| crystal | system | functional | remark | ħω_eff, charge state q = +1, along the +1/0 configuration coordinate [meV] | Huang–Rhys factor in charge state 0, starting from the geometry of charge state +1 | ħω_eff, charge state q = 0, along the +1/0 configuration coordinate [meV] | full width at half maximum of the emission band at 0 K for electron capture at charge +1 [eV] |
|---|---|---|---|---|---|---|---|
| monoclinic HfO$_2$ | Na substituting for Hf, net spin 2 μB at charge +1 and 1 μB at charge 0 | DD-r2SCAN | the same atoms are lower as another defect; one vibration describes it poorly; such values missed their lab check | 24 | 61 | 23 | 0.50 |